Calculated properties

At the a mean-field microkinetic model on RPBE//rev-vdW-DF2 (worse than guessing on published processes) level, thermal ALD of Ru on Ru(0001) from Ru(tmm)(CO)3, then O3 (doses: 10 Pa for 2 s then 100 Pa for 10 s, with 5 s purges, tmm: trimethylenemethane) (remark: this model missed its lab check; the model has no sink for the precursor's carbon, so any that stays limits growth; self-limited growth) shows a net Ru growth per cycle (200 °C) of 2.2 atoms/nm², a net Ru growth per cycle (300 °C) of 1.5 atoms/nm² and a net Ru growth per cycle (400 °C) of 1.0 atoms/nm².